Simulation summary

At the r2SCAN+rVV10 level, MnPt2Ni2 in C2/m shows a volume of 13.2 A^3/atom.